Computed values

- amorphous oxide with a metal composition of In:Ga:Zn = 4:2:3, In atom (with a share of the trapped electrons; neighbours O at 2.10, 2.18, 2.21 and 2.37 Å; nearest metal Ga at 3.13 Å; 1.67 Å from the defect) at an O vacancy (charge 0; the missing O was bonded to 2 In, 1 Ga and 1 Zn; nearest metals In at 1.7 Å, Zn at 1.9 Å, In at 2.5 Å, Ga at 2.6 Å and Zn at 3.5 Å): HSE06 on r2SCAN geometries (remark: such values missed their lab check, which had only other elements; a learned potential made the glass; it may ionize in a larger cell) quadrupole coupling C_Q of ¹¹⁵In -236 MHz, field-gradient asymmetry η 0.81
- non-crystalline In-Zn oxide of metal composition In:Zn = 1:2, In atom (bonded to 6 O; 3.40 Å from the defect) at interstitial H (charge -1; as a hydroxyl; nearest metals Zn at 2.3 Å, Zn at 2.4 Å, Zn at 2.5 Å, In at 2.8 Å and Zn at 3.0 Å): r²SCAN (remark: such values missed their lab check, which had only other elements; a learned potential made the glass; metals trap two of the electrons, and in HSE06 such forms are almost never as stable as charge +1) quadrupole coupling C_Q of ¹¹⁵In 266 MHz, field-gradient asymmetry η 0.56
- amorphous phase of InGaZnO4 (270 K/ps quench), In atom (bonded to 4 O; to 5 O without the defect; 3.81 Å from the defect) at an O vacancy holding two H (charge 0; as two H on metals; the missing O was bonded to 2 Ga and 1 Zn; nearest metals Zn at 1.8 Å, Ga at 2.0 Å, Ga at 2.2 Å, In at 3.6 Å and Zn at 3.7 Å): HSE06 on r2SCAN geometries (remark: such values missed their lab check, which had only other elements; a learned potential made the glass; includes a lasting rearrangement of the glass) quadrupole coupling C_Q of ¹¹⁵In -328 MHz
- amorphous oxide with a metal composition of In:Ga:Zn = 2:1:1, In atom (bonded to 5 O at 2.05 to 2.26 Å), defect-free quenched configuration #6: r²SCAN (remark: such values missed their lab check, which had only other elements; a learned potential made the glass) quadrupole coupling C_Q of ¹¹⁵In -147 MHz, field-gradient asymmetry η 0.11
- amorphous In-Ga-Zn oxide (In:Ga:Zn = 4:1:1), In atom (neighbours O at 2.11, 2.17, 2.25, 2.25 and 2.38 Å; H at 1.87 Å; nearest metal In at 3.23 Å; 1.8 Å from the defect) at an O vacancy holding one H (charge -1; as H on metal; the missing O was bonded to 4 In; nearest metals In at 1.8 Å, In at 2.0 Å, In at 2.6 Å, In at 2.8 Å and In at 3.4 Å): HSE06 on r2SCAN geometries (remark: such values missed their lab check, which had only other elements; a learned potential made the glass; it may ionize in a larger cell; metals trap two of the electrons, and in HSE06 such forms are almost never as stable as charge +1) quadrupole coupling C_Q of ¹¹⁵In -262 MHz, field-gradient asymmetry η 0.10
- non-crystalline In-Ga oxide of metal composition In:Ga = 1:1, In atom (bonded to 5 O; to 6 O without the defect; 3.40 Å from the defect) at interstitial H (charge -1; as H on metal; nearest metals Ga at 1.8 Å, In at 2.0 Å, In at 2.7 Å, In at 3.1 Å and In at 3.4 Å): LAK on r2SCAN geometries (remark: such values missed their lab check, which had only other elements; a learned potential made the glass; usually not the lowest form at this charge; includes a lasting rearrangement of the glass) quadrupole coupling C_Q of ¹¹⁵In 202 MHz
- amorphous oxide with a metal composition of In:Ga:Zn = 2:2:1, In atom (bonded to 5 O; 2.99 Å from the defect) at interstitial H (charge +1; as a hydroxyl; nearest metals In at 2.6 Å, In at 2.8 Å, In at 2.9 Å, In at 3.0 Å and Ga at 3.1 Å): LAK on r2SCAN geometries (remark: such values missed their lab check, which had only other elements; a learned potential made the glass) quadrupole coupling C_Q of ¹¹⁵In -331 MHz
- non-crystalline In-Zn oxide of metal composition In:Zn = 5:1, In atom (bonded to 5 O; to 4 O without the defect; 3.18 Å from the defect) at interstitial H (charge -1; as H on metal; nearest metals In at 1.9 Å, In at 2.3 Å, Zn at 2.6 Å, Zn at 2.9 Å and In at 3.2 Å): r²SCAN (remark: such values missed their lab check, which had only other elements; a learned potential made the glass; usually not the lowest form at this charge) quadrupole coupling C_Q of ¹¹⁵In 119 MHz, field-gradient asymmetry η 0.78
- In2O3 in the amorphous state, In atom (bonded to 6 O; 3.76 Å from the defect) at an O vacancy holding one H (charge +1; as H on metal; the missing O was bonded to 4 In; nearest metals In at 1.9 Å, In at 2.2 Å, In at 2.3 Å, In at 2.5 Å and In at 3.7 Å): r²SCAN (remark: such values missed their lab check, which had only other elements; a learned potential made the glass) quadrupole coupling C_Q of ¹¹⁵In 151 MHz, field-gradient asymmetry η 0.20
- amorphous In-Ga-Zn oxide (In:Ga:Zn = 1:1:4), In atom (bonded to 4 O; to 5 O without the defect; 2.50 Å from the defect) at an O vacancy holding one H (charge +1; as H on metal; the missing O was bonded to 1 In, 1 Ga and 2 Zn; nearest metals Ga at 1.9 Å, Zn at 2.0 Å, In at 2.5 Å, Zn at 2.6 Å and Zn at 3.3 Å): LAK on r2SCAN geometries (remark: such values missed their lab check, which had only other elements; a learned potential made the glass) quadrupole coupling C_Q of ¹¹⁵In -210 MHz
- amorphous oxide with a metal composition of In:Ga:Zn = 1:2:1, In atom (bonded to 5 O and 1 H; to 6 O without the defect; 2.00 Å from the defect) at an O vacancy holding two H (charge 0; as two H on metals; the missing O was bonded to 3 In; nearest metals In at 2.1 Å, In at 2.1 Å, In at 2.1 Å, Ga at 3.2 Å and Zn at 3.7 Å): r²SCAN (remark: such values missed their lab check, which had only other elements; a learned potential made the glass) quadrupole coupling C_Q of ¹¹⁵In 182 MHz, field-gradient asymmetry η 0.51
- amorphous oxide with a metal composition of In:Ga:Zn = 2:1:2, In atom (bonded to 4 O; to 5 O without the defect; 2.50 Å from the defect) at an O vacancy holding one H (charge +1; as H on metal; the missing O was bonded to 3 In and 1 Ga; nearest metals Ga at 1.8 Å, In at 2.4 Å, In at 2.5 Å, In at 2.5 Å and Ga at 3.6 Å): LAK on r2SCAN geometries (remark: such values missed their lab check, which had only other elements; a learned potential made the glass) quadrupole coupling C_Q of ¹¹⁵In -253 MHz